Calculated properties

| Formula | Case | Method | Remark | Result |
|---|---|---|---|---|
| ruthenium (0001) bearing a complete H adlayer in the fcc positions | reacted O2 (turned into HO2 (with H from the slab, on Ru)), surface coverage 0.99 nm⁻² | r²SCAN on r²SCAN+rVV10 geometries | other products may be lower | WF after adsorption 4.80 eV |
| aqueous conversion of [In(C3H11N2)(OH)(H2O)4]³⁺ (octahedral, singlet, ligand bound by 1 amine N, protonated at amine N) to [In(C3H11N2)(OH)(H2O)5]³⁺ (pentagonal bipyramidal, singlet, ligand bound by 1 amine N, protonated at amine N) | balanced by liquid water; ligand, in any protonation state: 1,3-diaminopropane | LC-ωPBE-D3(BJ)/SMD//B3LYP-D4 with no outer waters | not checked against measurements | standard ΔG at 25 °C 34.7 kJ/mol |